First-principles data

amorphous In2O3 (a-In2O3), In atom (bonded to 4 O; to 5 O without the defect; 2.33 Å from the defect) at an O vacancy (charge 0; the missing O was bonded to 3 In; nearest metals In at 1.7 Å, In at 2.1 Å, In at 2.3 Å, In at 3.3 Å and In at 4.0 Å) by HSE06 on r²SCAN geometries (remark: such values missed their lab check, which had only other elements; a learned potential made the glass; the structure isn't a minimum in HSE06; it may ionize in a larger cell) => quadrupole coupling constant C_Q of ¹¹⁵In 246 MHz
amorphous indium-gallium oxide (2:1 In:Ga), In atom (bonded to 6 O and 1 H; to 6 O without the defect; 2.22 Å from the defect) at interstitial H (charge -1; as H on metal; nearest metals In at 1.8 Å, In at 2.2 Å, Ga at 2.3 Å, In at 2.6 Å and Ga at 3.5 Å) by r2SCAN meta-GGA (remark: such values missed their lab check, which had only other elements; a learned potential made the glass; usually not the lowest form at this charge) => quadrupole coupling constant C_Q of ¹¹⁵In -221 MHz, EFG asymmetry parameter η 0.67
amorphous indium-gallium oxide (1:1 In:Ga), In atom (bonded to 6 O at 2.09 to 2.39 Å), defect-free, quenched sample 3 by HSE06 on r²SCAN geometries (remark: such values missed their lab check, which had only other elements; a learned potential made the glass) => quadrupole coupling constant C_Q of ¹¹⁵In -163 MHz
amorphous InGaZnO4 (cooled at 3 K/ps), In atom (with a share of the trapped electrons; neighbours O at 2.11, 2.21, 2.23 and 2.35 Å; nearest metal Zn at 2.58 Å; 2.5 Å from the defect) at interstitial H (charge -1; as a hydroxyl; nearest metals In at 2.5 Å, In at 2.5 Å, In at 2.7 Å, Zn at 2.8 Å and Zn at 2.8 Å) by LAK on r²SCAN geometries (remark: such values missed their lab check, which had only other elements; a learned potential made the glass; it may ionize in a larger cell; metals trap two of the electrons, and in HSE06 such forms are almost never as stable as charge +1; includes a lasting rearrangement of the glass) => quadrupole coupling constant C_Q of ¹¹⁵In -333 MHz, EFG asymmetry parameter η 0.57
amorphous indium-zinc oxide (5:1 In:Zn), In atom (bonded to 5 O; to 4 O without the defect; 3.89 Å from the defect) at an O vacancy (charge 0; the missing O was bonded to 4 In; nearest metals In at 1.8 Å, In at 2.0 Å, In at 2.8 Å, In at 2.8 Å and In at 3.7 Å) by HSE06 on r²SCAN geometries (remark: such values missed their lab check, which had only other elements; a learned potential made the glass; the structure isn't a minimum in HSE06; it may ionize in a larger cell; includes a lasting rearrangement of the glass) => quadrupole coupling constant C_Q of ¹¹⁵In 128 MHz
amorphous mixed oxide of indium, gallium and zinc in the atomic proportions 2:2:1, In atom (bonded to 6 O; to 5 O without the defect; 2.77 Å from the defect) at interstitial H (charge +1; as a hydroxyl; nearest metals Zn at 2.5 Å, Zn at 2.7 Å, Ga at 2.8 Å, In at 2.8 Å and In at 2.9 Å) by LAK on r²SCAN geometries (remark: such values missed their lab check, which had only other elements; a learned potential made the glass) => quadrupole coupling constant C_Q of ¹¹⁵In 274 MHz
amorphous mixed oxide of indium, gallium and zinc in the atomic proportions 10:1:1, In atom (with a share of the trapped electrons; neighbours O at 2.08, 2.16, 2.30 and 2.34 Å; nearest metal Ga at 3.25 Å; 1.74 Å from the defect) at an O vacancy (charge 0; the missing O was bonded to 4 In; nearest metals In at 1.7 Å, In at 2.3 Å, In at 2.6 Å, In at 2.7 Å and Ga at 3.4 Å) by HSE06 on r²SCAN geometries (remark: such values missed their lab check, which had only other elements; a learned potential made the glass; it may ionize in a larger cell; the sign means little, as η is near 1) => quadrupole coupling constant C_Q of ¹¹⁵In 198 MHz, EFG asymmetry parameter η 0.97
amorphous mixed oxide of indium, gallium and zinc in the atomic proportions 4:1:1, In atom (bonded to 6 O; 3.99 Å from the defect) at an O vacancy holding two H (charge 0; as two H on metals; the missing O was bonded to 3 In and 1 Zn; nearest metals In at 2.1 Å, In at 2.1 Å, In at 2.1 Å, In at 3.3 Å and In at 3.8 Å) by r2SCAN meta-GGA (remark: such values missed their lab check, which had only other elements; a learned potential made the glass; includes a lasting rearrangement of the glass) => quadrupole coupling constant C_Q of ¹¹⁵In -186 MHz, EFG asymmetry parameter η 0.74
amorphous mixed oxide of indium, gallium and zinc in the atomic proportions 4:2:3, In atom (bonded to 6 O; 2.78 Å from the defect) at interstitial H (charge +1; as a hydroxyl; nearest metals Zn at 2.3 Å, Zn at 2.6 Å, Zn at 2.7 Å, In at 2.8 Å and In at 2.8 Å) by HSE06 on r²SCAN geometries (remark: such values missed their lab check, which had only other elements; a learned potential made the glass) => quadrupole coupling constant C_Q of ¹¹⁵In 167 MHz
amorphous mixed oxide of indium, gallium and zinc in the atomic proportions 3:1:2, In atom (bonded to 5 O; 3.70 Å from the defect) at an O vacancy holding one H (charge +1; as H on metal; the missing O was bonded to 1 In, 1 Ga and 2 Zn; nearest metals Zn at 2.0 Å, Zn at 2.0 Å, In at 2.5 Å, Ga at 2.9 Å and Ga at 3.2 Å) by HSE06 on r²SCAN geometries (remark: such values missed their lab check, which had only other elements; a learned potential made the glass) => quadrupole coupling constant C_Q of ¹¹⁵In 235 MHz
amorphous mixed oxide of indium, gallium and zinc in the atomic proportions 3:1:1, In atom (bonded to 5 O and 1 H; to 6 O without the defect; 1.85 Å from the defect) at an O vacancy holding one H (charge -1; as H on metal; the missing O was bonded to 2 In and 2 Zn; nearest metals Ga at 1.6 Å, In at 1.6 Å, Zn at 2.1 Å, Ga at 3.2 Å and Zn at 3.4 Å) by LAK on r²SCAN geometries (remark: such values missed their lab check, which had only other elements; a learned potential made the glass; it may ionize in a larger cell; metals trap two of the electrons, and in HSE06 such forms are almost never as stable as charge +1) => quadrupole coupling constant C_Q of ¹¹⁵In -133 MHz
amorphous mixed oxide of indium, gallium and zinc in the atomic proportions 1:1:2, In atom (bonded to 5 O at 2.04 to 2.30 Å), defect-free, quenched sample 4 by r²SCAN with semicore states (remark: such values missed their lab check, which had only other elements; a learned potential made the glass) => quadrupole coupling constant C_Q of ¹¹⁵In 363 MHz
amorphous In-Zn oxide (In:Zn = 1:1), In atom (bonded to 6 O at 2.11 to 2.46 Å), defect-free, quenched sample 3 by r2SCAN meta-GGA (remark: such values missed their lab check, which had only other elements; a learned potential made the glass) => quadrupole coupling constant C_Q of ¹¹⁵In 220 MHz, EFG asymmetry parameter η 0.57
amorphous indium-zinc oxide (2:1 In:Zn), In atom (bonded to 4 O and 1 H; to 6 O without the defect; 2.02 Å from the defect) at an O vacancy holding one H (charge -1; as H on metal; the missing O was bonded to 3 In; nearest metals In at 2.0 Å, In at 2.0 Å, In at 2.2 Å, In at 3.3 Å and In at 3.8 Å) by r2SCAN meta-GGA (remark: such values missed their lab check, which had only other elements; a learned potential made the glass; the structure isn't a minimum in HSE06; it may ionize in a larger cell; metals trap two of the electrons, and in HSE06 such forms are almost never as stable as charge +1; includes a lasting rearrangement of the glass) => quadrupole coupling constant C_Q of ¹¹⁵In -154 MHz, EFG asymmetry parameter η 0.81
amorphous In-Ga-Zn oxide (In:Ga:Zn = 2:3:1), In atom (bonded to 6 O; 3.64 Å from the defect) at an O vacancy holding one H (charge -1; as H on metal; the missing O was bonded to 1 In, 2 Ga and 1 Zn; nearest metals Zn at 1.5 Å, Ga at 1.8 Å, Ga at 2.1 Å, Zn at 2.6 Å and In at 3.6 Å) by r2SCAN meta-GGA (remark: such values missed their lab check, which had only other elements; a learned potential made the glass; metals trap two of the electrons, and in HSE06 such forms are almost never as stable as charge +1) => quadrupole coupling constant C_Q of ¹¹⁵In -164 MHz, EFG asymmetry parameter η 0.73
amorphous indium-zinc oxide (1:5 In:Zn), In atom (bonded to 5 O; 2.88 Å from the defect) at an O vacancy holding one H (charge +1; as H on metal; the missing O was bonded to 3 In; nearest metals In at 2.1 Å, In at 2.2 Å, In at 2.9 Å, In at 3.5 Å and Zn at 3.6 Å) by r2SCAN meta-GGA (remark: such values missed their lab check, which had only other elements; a learned potential made the glass) => quadrupole coupling constant C_Q of ¹¹⁵In 270 MHz, EFG asymmetry parameter η 0.34
amorphous mixed oxide of indium, gallium and zinc in the atomic proportions 2:1:2, In atom (bonded to 4 O at 2.02 to 2.12 Å), defect-free, quenched sample 2 by LAK on r²SCAN geometries (remark: such values missed their lab check, which had only other elements; a learned potential made the glass; the sign means little, as η is near 1) => quadrupole coupling constant C_Q of ¹¹⁵In -204 MHz
amorphous mixed oxide of indium, gallium and zinc in the atomic proportions 5:1:6, In atom (bonded to 6 O; to 5 O without the defect; 3.76 Å from the defect) at an O vacancy (charge 0; the missing O was bonded to 1 In, 1 Ga and 1 Zn; nearest metals Ga at 1.5 Å, Zn at 1.7 Å, In at 2.4 Å, Zn at 3.2 Å and In at 3.7 Å) by r2SCAN meta-GGA (remark: such values missed their lab check, which had only other elements; a learned potential made the glass) => quadrupole coupling constant C_Q of ¹¹⁵In 306 MHz, EFG asymmetry parameter η 0.75
amorphous mixed oxide of indium, gallium and zinc in the atomic proportions 5:1:3, In atom (bonded to 5 O; 3.98 Å from the defect) at interstitial H (charge +1; as a hydroxyl; nearest metals Zn at 2.4 Å, In at 2.7 Å, Ga at 2.8 Å, In at 2.8 Å and Zn at 3.0 Å) by r2SCAN meta-GGA (remark: such values missed their lab check, which had only other elements; a learned potential made the glass) => quadrupole coupling constant C_Q of ¹¹⁵In 276 MHz, EFG asymmetry parameter η 0.63